C3H3O2N4I (#2) by DFT-HSE06 -> theoretical band-gap energy 3.00 eV
CaPd(BO3)2 (#148) by DFT-r2SCAN -> bulk modulus B0 133 GPa
Gd3AlCrS7 (P1) by DFT-r2SCAN -> stiffness matrix element C45 0.8 GPa, stiffness matrix element C46 1.7 GPa, stiffness matrix element C56 3.1 GPa
FePdF6 (#148) by r2SCAN+U -> K/G 1.18, longitudinal wave speed cL 4.04 km s⁻¹, transverse sound velocity 2.55 km s⁻¹, average speed of sound 2.80 km s⁻¹, Debye temperature θD 358 K, minimum phonon thermal conductivity 0.94 W/m-K